First-principles data

formula  system  theory  remark  result
bare alpha-Al2O3 (0001)  Al atom (bonded to 3 C, and to O and Al of the surface) of intact adsorbed AlEt3, coverage 0.73 per nm²  r²SCAN ΔSCF on r²SCAN+rVV10 geometries  not checked against measurements; at best metastable, as a reacted form is lower  Al 2p3/2 core-level shift relative to Al bonded to 3 C in gas-phase AlEt3 -0.55 eV; initial-state part of the Al 2p3/2 shift (relative to Al bonded to 3 C in gaseous AlEt3) 0.56 eV; final-state (screening) part of the Al 2p3/2 shift (relative to Al bonded to 3 C in gaseous AlEt3) -1.11 eV
clean (110)-oriented RuAl surface  surface Al atom (bonded to 6 Ru and 3 Al, and to Cl of the adsorbate; level with the adsorbate-free surface's top heavy atom; one of 2 alike) beside reacted WCl5 (split into Cl3W (on Al and Ru) and 2 × Cl (on Al and Ru)), coverage 1.00 per nm²  RPBE ΔSCF on r²SCAN+rVV10 geometries  its lab check passed, but had no case like this; other products may be lower  Al 2p3/2 CLS relative to the substrate component 0.61 eV
AlN(0001), with three F for every four top Al atoms  surface Al atom (bonded to F and 3 N; 1.7 Å below the surface's top heavy atom; one of 3 alike)  HSE06 ΔSCF on r²SCAN+rVV10 geometries  its lab check passed, but had no case like this; the slab has an unscreened polarization field; the slab's own field lowers the top's lines by roughly 0.55 eV against the substrate's  Al 2p3/2 CLS relative to the substrate component 0.04 eV
clean (110)-oriented NiAl surface  surface Al atom (bonded to 6 Ni and 3 Al, and to F of the adsorbate; 0.2 Å above the adsorbate-free surface's top heavy atom; one of 4 alike) beside intact adsorbed WF6, coverage 1.08 per nm²  r²SCAN ΔSCF on r²SCAN+rVV10 geometries  its lab check passed, but had no case like this; partly dissociated, with a bond stretched by over 18%; may be in another magnetic state; at best metastable, as a reacted form is lower  Al 2p3/2 CLS relative to the substrate component 0.38 eV; initial-state term of ΔEB(Al 2p3/2) relative to the substrate line 0.54 eV; final-state component of the Al 2p3/2 CLS (referenced to the substrate line) -0.16 eV